## YPtZn (I4mm)
PW91 results
density of states within about 0.4 eV of the Fermi level: 0.405 states/eV per atom

## beta-MoTe₂
rev-vdW-DF2 results
density of states within about 0.4 eV of the Fermi level: 0.367 states/eV per atom

## FeNi₃I₄Br₄, nanosheet
GGA-PBEsol results
density of states within about 0.4 eV of the Fermi level: 0.563 states/eV per atom
spin polarisation near the Fermi level: -53.15 %
largest spin moment on one atom: 3.373 μB

## Pt₃Hg (Pm-3m)
LAK results
density of states within about 0.4 eV of the Fermi level: 0.829 states/eV per atom

## PtPdSi₂ (P2₁/m), Fe(Pd) defect, 1 in every 8, with -3% equibiaxial strain parallel to (010) in the ordered crystal's frame
r²SCAN results
density of states within about 0.4 eV of the Fermi level: 0.215 states/eV per atom

## corundum-type Ti2O3 (R-3c)
DFT-LDA results
density of states within about 0.4 eV of the Fermi level: 0.499 states/eV per atom

## TaPt₃ (Pmmn), Zn(Pt) defect (site 2 of 2), 16.7% Zn doping
DFT-LDA results
density of states within about 0.4 eV of the Fermi level: 0.462 states/eV per atom

## W₃Pd₃SiGe₂ (P-6)
GGA-PBE results
density of states within about 0.4 eV of the Fermi level: 0.608 states/eV per atom